Computed values

Crystal; Case; Method; Remark; Result
alpha-quartz GeO2; oxygen–germanium divacancy (V_{O}–V_{Ge}), charge -2, atom: Ge with 5 O at 1.81 to 1.93 Å, 2.2 Å from the defect; PBEsol ΔSCF on r²SCAN geometries; "such values missed their lab check; an unsure alignment"; Ge 2p core-electron binding energy shift (ΔCEBE) relative to the pristine lattice -1.09 eV
pseudomorphic Si0.5Ge0.5/Si(001); "Ge atom (bonded to 1 Si at 2.40 Å and 2 Ge at 2.44 to 2.59 Å; 2.1 Å from the defect's centre; 2.1 Å into the Si0.5Ge0.5 from the interface) at a Si vacancy (charge 0; 0.7 Å into the Si0.5Ge0.5 from the interface) in a stack"; HSE06 ΔSCF; "atoms' shifts narrowly missed their lab check; one small model of the interface"; Ge 2p binding energy shift referenced to the average in the interior of defect-free Si0.5Ge0.5 -0.07 eV
SiO2 on Si0.75Ge0.25(001) strained to Si; "Ge atom (bonded to 3 Si at 2.42 to 2.59 Å and 1 Ge at 2.43 Å; 3.6 Å from the defect's centre; 6.5 Å into the Si0.75Ge0.25 from the other interface) at a Si vacancy (charge -1; spin moment 1 μB; 8.9 Å into the Si0.75Ge0.25 from the interface) in a stack"; PBEsol ΔSCF on HSE06 geometries; "atoms' shifts narrowly missed their lab check; one small model of the interface; the alloy is an ordered stand-in; the mean of any spin-split line"; ΔBE (Ge 2p, same atom, with defect minus without) -0.48 eV
w-AlN; Ge-Ca pair (Ge_{Al}–Ca_{Al}), charge 0, atom: Ge with 4 N at 1.81 to 1.89 Å, part of the defect; PBEsol ΔSCF on r²SCAN geometries; such values missed their lab check; Ge 2p BE shift referenced to the germanium-on-aluminum defect with charge +1 -0.61 eV
GeO2 film on the Ge(001) substrate; "Ge atom (bonded to 4 Ge at 2.43 to 2.48 Å; 3.3 Å from the defect's centre; 5.0 Å into the Ge from the interface) at interstitial H (charge +1; 7.3 Å into the Ge from the interface) in a stack"; r²SCAN ΔSCF on HSE06 geometries; "atoms' shifts narrowly missed their lab check; one small model of the interface"; Ge 2p binding energy shift with respect to the average in the interior of defect-free germanium 0.33 eV